{"compound": "Al4 As6 B1 In1", "space_group": "#156", "system": "Sn_In, sublattice concentration 1/4", "method": "PBEsol+D3(BJ)", "remark": "doubtful: it includes the strain energy of another functional's geometry", "ΔE_sub [eV]": 0.6}
{"compound": "zinc-blende Si0.5Ge0.5", "system": "Cu_Si, sublattice concentration 1/27", "method": "SevenNet-0 (machine-learned potential)", "ΔE_sub [eV]": 1.0}
{"compound": "Ge1 Pd7", "space_group": "#225", "system": "Sn_Ge, sublattice concentration 1/4", "method": "PET-OMat-S (machine-learned potential)", "ΔE_sub [eV]": -0.5}
{"compound": "Hf2 S4 Se2 Ta1", "space_group": "#2", "system": "Cl_Se, sublattice concentration 1/8", "method": "r2SCAN+D3(BJ)", "ΔE_sub [eV]": -0.9}
{"compound": "ordered In0.5Ga0.5P0.25As0.75", "space_group": "#38", "system": "Pb_In, sublattice concentration 1/8", "method": "DFT-PBEsol", "remark": "doubtful", "ΔE_sub [eV]": 1.3}
{"compound": "wadsleyite (dimagnesium silicate)", "space_group": "#74", "system": "B_Si, sublattice concentration 1/4", "method": "WC", "remark": "doubtful: it includes the strain energy of another functional's geometry", "ΔE_sub [eV]": 4.1}
{"compound": "Mg1 S3 Se3 Zn5", "space_group": "#8", "system": "Au_Zn (site 4 of 5), sublattice concentration 1/15", "method": "WC", "remark": "doubtful: it includes the strain energy of another functional's geometry", "ΔE_sub [eV]": 2.4}
{"compound": "hexagonal gallium monosulfide", "system": "Ge_Ga, sublattice concentration 1/16", "method": "rMS-RPBEl", "remark": "doubtful: it includes the strain energy of another functional's geometry", "ΔE_sub [eV]": 2.0}